DFT results

rutile (titanium(IV) oxide), v_Ti, charge -1, spin 1/2, about C1 symmetry, nucleus: Ti with 6 O at 1.77 to 2.14 Å, 2.88 Å from the atom with the most spin by r2SCAN on HSE06 geometries (remark: this charge is never the stable one; the state is in doubt; in a test radical the isotropic part was over 25% off the all-electron value) => isotropic ⁴⁷Ti hyperfine coupling a 2.58 MHz, axial ⁴⁷Ti hyperfine coupling b (A∥ = a + 2b) -0.17 MHz